Compound, Symmetry, Case, Method, Mean electron mass [electron masses]
C10H10Ru, Pnma, -, optB88-vdW, 1.37
C4H12F4O2Se2Sn2, P-1, -2.4% uniaxial strain along [100], rVV10, 1.30
hafnium titanate, P4/nmm, on the lattice of HfZrO4, DFT-PBEsol, 1.29
BaGe3Te4, Pm, +1.5% biaxial strain in the (100) plane, GLLB-SC, 0.34
WSe2, P-6m2, at 1 GPa, MS-PBEl, 0.51
C5H5NO3S, P2_1/c, -, TASK, 2.45
MgZnO2, I-42d, "+1.5% biaxial strain in the (001) plane, other dimensions held", DFT-PBEsol, 0.26
Al6NP4As, P3m1, -, BEEF-vdW, 0.23